Calculated properties

Within r²SCAN+rVV10, (cyclopentadienyl)tris(dimethylamido)hafnium adsorbed on a full inhibitor layer of pivalic acid (bound by tBuCOOH → C5H9O2* + ½ H2; 3.8 per nm²) on clean Ru(0001) (1.57 nm² periodic slab model) (remark: not checked against measurements) is found to have a molecular adsorption energy (negative if bound) of -0.64 eV. Dichlorobis(cyclopentadienyl)hafnium adsorbed on a full inhibitor layer of butanethiol (bound by BuSH + OH* → C4H9S* + H2O; 3.3 per nm²), less one molecule per cell, on amorphous HfO2 with 6.7 OH per nm² (1.19 nm² cell) was studied in HSE06-D3(BJ)//r²SCAN+rVV10 (remark: not checked against measurements; one patch of a glass that a learned potential made), where its molecular adsorption energy (negative if bound) equals -0.93 eV. Ge2H6 adsorbed on clean Ge(100)-p(2×2) with buckled dimers (1.28 nm² periodic slab model) was studied in HSE06-D3(BJ)//r²SCAN+rVV10 (remark: not checked against measurements), where its molecular adsorption energy (negative if bound) equals -0.80 eV. Within optB88-vdW//r²SCAN+rVV10, bis(cyclopentadienyl)cobalt adsorbed on a full inhibitor layer of aniline (bound by aniline → C6H6N* + ½ H2; 2.0 per nm²), less one molecule per cell, on bare Co(0001) (1.47 nm² cell) (remark: not checked against measurements) is found to have a molecular adsorption energy (negative if bound) of -1.18 eV. Within rev-vdW-DF2//r²SCAN+rVV10, H2O adsorbed on a full inhibitor layer of 3-hexyne (bound by hexyne → C6H9* + ½ H2; 3.4 per nm²) on clean W(110) (1.48 nm² periodic slab model) (remark: r2SCAN+rVV10 missed its lab check on layers' densities and losses) is found to have a molecular adsorption energy (negative if bound) of -0.28 eV. Butanethiol adsorbed on methylated amorphous SiO2 (a model of SiOCH), with 2.8 Si-CH3 and 1.4 OH per nm² (1.45 nm² cell) was studied in HSE06-D3(BJ)//r²SCAN+rVV10 (remark: not checked against measurements; one patch of a glass that a learned potential made; the slab may have a lower form), where its molecular adsorption energy (negative if bound) equals -0.87 eV. MoOF4 adsorbed on amorphous TiO2 with 4.1 OH per nm² (1.46 nm² cell) was studied in optB88-vdW//r²SCAN+rVV10 (remark: not checked against measurements; one patch of a glass that a learned potential made), where its molecular adsorption energy (negative if bound) equals -1.30 eV. Within optB88-vdW//r²SCAN+rVV10, HfCl4 adsorbed on a full inhibitor layer of benzotriazole (bound by benzotriazole + NH2* → C6H4N3* + NH3; 3.4 per nm²), less one molecule per cell, on amorphous Si₃N₄ with 4.3×10¹⁴ cm⁻² NH₂ and 4.3×10¹⁴ cm⁻² NH (1.16 nm² periodic slab model) (remark: not checked against measurements; one patch of a glass that a learned potential made; the slab has a lower form) is found to have a molecular adsorption energy (negative if bound) of -1.39 eV. Within RPBE//r²SCAN+rVV10, tricarbonyl(2,3-dimethylbutadiene)ruthenium adsorbed on clean Mo(110) (1.12 nm² periodic slab model) (remark: not checked against measurements) is found to have a molecular adsorption energy (negative if bound) of -2.37 eV. BCl3 adsorbed on amorphous Si2N2O with 1.7 NH2, 3.4 OH and 3.4 NH per nm² (1.18 nm² cell) was studied in HSE06-D3(BJ)//r²SCAN+rVV10 (remark: not checked against measurements; includes a surface proton's move; one patch of a glass that a learned potential made; the slab has a lower form), where its molecular adsorption energy (negative if bound) equals -1.69 eV. Within rev-vdW-DF2//r²SCAN+rVV10, HfCl4 adsorbed on non-crystalline InGaZnO₄ with 6.9 surface OH groups per square nanometer (1.16 nm² periodic slab model) (remark: not checked against measurements; includes a rearrangement of the surface; one patch of a glass that a learned potential made; the adsorbed molecule has a nearly broken bond; the slab has a lower form) is found to have a molecular adsorption energy (negative if bound) of -2.81 eV. Tetrakis(dimethylamido)molybdenum adsorbed on pristine (100) surface of TiN (1.16 nm² periodic slab model) was studied in r²SCAN+rVV10 (remark: not checked against measurements; crowded by its periodic images), where its molecular adsorption energy (negative if bound) equals -3.27 eV.